Simulation summary

Within PET-MAD, on structures that it relaxed and DFT didn't, the (210) surface of NbRuAs in Pnma (remark: on (210), nearest to Nb and Ru) is found to have an energy barrier for dissociating gaseous N₂ on the surface from a machine learning force field (MLFF), with structures optimised by the same model of 0.86 eV, a ΔE‡(N₂* dissociation, MLIP//MLIP) of 1.58 eV and a MLIP transition-state energy for N₂ dissociation on MLIP-relaxed structures of 0.86 eV.
The (001) face of Ba₂PtAg in P2₁/m was studied in r2SCAN, where its workfunction equals 1.89 eV.
Within embedded-cluster CASCI(3,5) on r2SCAN orbitals, Cs2NaGaF6:Cr³⁺ at 7 GPa is found to have a ²E energy of 1.950 eV, a Franck–Condon excitation energy of the ⁴T_2 state of 1.838 eV and an optical emission energy of 1.503 eV.
Within VASP (PBEsol), 4H-SiC with gallium doping of 10^18.85 cm⁻³ for a growth temperature of 2000 °C and an anion share of 1 is found to have a log10 hole carrier concentration (cm-3) of 18.12, a compensating charge density (log10 of the value in cm⁻³) of 14.47 and a dopant supersaturation of -0.465 eV.
Within r2SCAN, the (331) surface of SrAuPb in F-43m is found to have a γ_surf of 0.62 J/m^2.
Within r2SCAN+rVV10, the (11-20) face of LiPbI₃ in P3m1 (atoms: as cut) is found to have an IE (semilocal DFT) of 5.83 eV and an electron affinity χ from a semilocal functional of 3.49 eV.
Ba₁₁Te₉F₄ in R-3m was studied in HSE06, where its calculated lowest direct bandgap equals 2.68 eV.
Within PBEsol, F/H co-terminated diamond (111) (66.7% F, 33.3% H, ε = −1.7%) is found to have an E_graft of 0.705 eV per site.
PbPtS₂ in P4bm (nonmagnetic calculation) was studied in r2SCAN, where its atomic volume equals 22.2 Å³ per atom.
The (10-12) surface of BaThAu4 in P6/mmm was studied in r2SCAN+rVV10, where its γ_surf equals 0.99 J/m^2.
Si: the Si(001) surface with 1 B, 2 Cl and 3 Si added, structure eb8de4 was studied in our DFT code (PBEsol), where its total energy change from the initial state equals -2.54 eV.
a Σ5(310) Ni bicrystal with B and Nb at the boundary was studied in our DFT code (PBE), where its interface separation work (W_sep) equals 4.45 J/m^2, its energy of segregation equals -1.17 eV per solute and its GB embrittlement potency equals -0.554 eV per solute.
Within HSE06+D3, CuBe₂GaTe₄ in I-42m is found to have a calculated energy band gap of 1.53 eV.
Within r2SCAN, Ba₆Sb₄O₉ in P3m1 is found to have an atomic volume of 23.3 Å³ per atom.
Within r2SCAN, interstitial H in Tb2ThAl6 in I41/amd (remark: 4f moments left out) is found to have a binding energy (BE) of one additional H atom of -0.18 eV, a ΔV on adding one H atom of 3.0 Å³ and a change in the cell's net magnetic moment due to a single hydrogen interstitial of 0.00 μ_B.
P-doped ZnTe (10^17 cm⁻³) grown at 700 °C with an anion share of 0.5 was studied in HSE (33% exact exchange) defect energies in mass action (remark: an upper limit), where its compensating charge density (log10 of the value in cm⁻³) equals 12.
Ra₂BaZrO₅ in P4/mmm was studied in r2SCAN, where its ρ equals 7.43 g/cc, its energy relative to the most stable decomposition products equals 23 meV atom⁻¹ and its energy of cohesion equals 5.89 eV per atom.
Within r2SCAN, Pt₂NiAl in P4/mmm is found to have a largest atomic magnetic moment of 0.69 μ_B, a magnetic polarization J of 0.18 T, a magnitude of the spin polarization at the Fermi level of 52 % and an E(lowest non-FM order) − E(FM) of 13 meV per magnetic atom.
The (20-21) face of TmRh₆P₄ in P-6 was studied in RPBE, where its RPBE Ead(CH₃) equals 0.47 eV, its RPBE ΔE_ads(*C) equals 2.54 eV and its DFT-RPBE adsorption energy of atomic carbon minus that of CH₃ equals 2.08 eV.
Within r2SCAN, MgRh₂Ge in Pnma is found to have an atomic volume of 15.0 Å³ per atom.
Cd-doped Cu (dilute limit, −1.5 GPa, 385 °C) was studied in PBEsol energies in the five-frequency model (remark: positive pressure is hydrostatic tension), where its activation energy of diffusion of the solute equals 2.04 eV.
BaFe₂Al₉H₂ in Cmmm was studied in r2SCAN, where its E_f equals -0.28 eV per atom.
Within r2SCAN+rVV10, WSeBr in P-1 is found to have a net magnetic moment μ of 0.00 Bohr magnetons per atom.
Within r2SCAN+rVV10, Hg2BeF6 in C2/c is found to have a ρ of 8.12 g/cc, an energy relative to the most stable decomposition products of 0 meV atom⁻¹ and an energy of cohesion of 3.44 eV per atom.